Simulation summary

When a film of cubic zirconium carbide (100) on bcc lithium(100) is calculated with r2SCAN+rVV10, the work of separation is 1.59 J m⁻², the shortest interfacial contact distance is 2.06 Å and the work function difference (ZrC minus Li) is 1.04 eV.
When a film of hexagonal Zr3Al3C5(0001) on cubic barium stannate (100) is calculated with r2SCAN+rVV10 (remark: this method failed a lab check: work of separation), the work of separation is 3.12 J m⁻².
We ran r2SCAN+rVV10 on Fm-3m Pt(100) on Pm-3m BaZrO3(100) (remark: this method failed a lab check: work of separation) and found that its work of separation is 1.67 J m⁻².
We ran r2SCAN+rVV10 on F-43m GaSb(110) on Cmcm Ta3N5(001) and found that its work of separation is 0.679 J m⁻², its shortest interfacial contact distance is 1.96 Å and its interface dipole Δ is 0.376 eV.
We ran r2SCAN+rVV10 on a film of monoclinic arsenic telluride (201) on cubic cesium auride (110) and found that its work of separation is 0.326 J m⁻², its shortest interfacial contact distance is 2.93 Å and its interface dipole Δ is 0.869 eV.
We ran r2SCAN+rVV10 on Fm-3m LaSb(100) on Pm-3m BaSnO3(100) (remark: this method failed a lab check: work of separation) and found that its work of separation is 1.34 J m⁻².
When I4/mmm MoSi2(110) on F-43m AlSb(111)B, fit 3 is calculated with r2SCAN+rVV10 (remark: this method failed a lab check: work of separation), the work of separation is 1.79 J m⁻².
We ran r2SCAN+rVV10 on I4/mmm Ca4As2O(101) on R-3m KNdTe2(0001) and found that its work of separation is 0.794 J m⁻², its shortest interfacial contact distance is 3.16 Å and its interface dipole Δ is 1.50 eV.
We ran r2SCAN+rVV10 on P21/c MoO2(10-1) on F-43m ZnTe(110) (remark: this method failed a lab check: work of separation) and found that its work of separation is 0.496 J m⁻².
We ran r2SCAN+rVV10 on a film of α-W(100) on fcc palladium(100), coincidence cell 3 and found that its work of separation is 5.23 J m⁻², its shortest interfacial contact distance is 2.47 Å and its work function difference (W minus Pd) is -0.627 eV.
When a film of monoclinic Pd7Se2(001) on rhombohedral antimony(0001) is calculated with r2SCAN+rVV10, the work of separation is 1.65 J m⁻², the shortest interfacial contact distance is 2.58 Å and the work function difference (Pd7Se2 minus Sb) is 0.709 eV.
We ran r2SCAN+rVV10 on R-3m AgInO2(01-12) on P63/mmc ScAl3C3(10-14) and found that its work of separation is 2.96 J m⁻², its shortest interfacial contact distance is 1.79 Å and its interface dipole Δ is -0.796 eV.
When a film of cubic strontium oxide (100) on orthorhombic antiperovskite Ba3GeO(010), coincidence cell 2 is calculated with r2SCAN+rVV10, the work of separation is 0.435 J m⁻², the shortest interfacial contact distance is 2.48 Å and the interface dipole Δ is -0.934 eV.
We ran r2SCAN+rVV10 on Fm-3m MgS(100) on Pnna GeAsSe(001) and found that its work of separation is 0.422 J m⁻², its shortest interfacial contact distance is 2.95 Å and its interface dipole Δ is 0.225 eV.
When a film of β′-NbRu(111) on rhombohedral indium fluoride (01-12), coincidence cell 2 is calculated with r2SCAN+rVV10 (remark: this method failed a lab check: work of separation), the work of separation is 2.02 J m⁻².
We ran r2SCAN+rVV10 on a film of cubic titanium nitride (100) on chalcopyrite copper aluminum ditelluride (001) (remark: this method failed a lab check: work of separation) and found that its work of separation is 0.481 J m⁻².
We ran r2SCAN+rVV10 on a film of cubic xenon(110) on cubic cadmium selenide (110) and found that its work of separation is 0.223 J m⁻², its shortest interfacial contact distance is 3.50 Å and its interface dipole Δ is -0.527 eV.
We ran r2SCAN+rVV10 on a film of bcc lithium(110) on hexagonal scandium monotelluride (10-11) and found that its work of separation is 1.22 J m⁻², its shortest interfacial contact distance is 2.71 Å and its work function difference (Li minus ScTe) is -0.308 eV.
When a film of α-Al(100) on scheelite calcium tungstate (001), coincidence cell 2 is calculated with r2SCAN+rVV10 (remark: this method failed a lab check: work of separation), the work of separation is 0.603 J m⁻².
When a film of α-Ti3AlC2(0001) on orthorhombic zinc silicon nitride (010) is calculated with r2SCAN+rVV10 (remark: this method failed a lab check: work of separation), the work of separation is 3.78 J m⁻².
When a film of trigonal dititanium oxide (01-11) on orthorhombic AlGaN2(010) [wurtzite (10-10)] is calculated with r2SCAN+rVV10 (remark: this method failed a lab check: work of separation), the work of separation is 2.57 J m⁻².
When a film of hexagonal aluminum nitride (0001)A on hexagonal molybdenum disulfide (0001) is calculated with r2SCAN+rVV10, the work of separation is 0.791 J m⁻², the shortest interfacial contact distance is 2.53 Å and the interface dipole Δ is 0.00315 eV.
When a film of hexagonal molybdenum disulfide (0001) on antifluorite lithium oxide (111) is calculated with r2SCAN+rVV10, the work of separation is 0.423 J m⁻², the shortest interfacial contact distance is 2.62 Å and the interface dipole Δ is 0.766 eV.
When a film of cubic TiRu(100) on tetragonal zirconia(001), coincidence cell 4 is calculated with r2SCAN+rVV10 (remark: this method failed a lab check: work of separation), the work of separation is 2.42 J m⁻².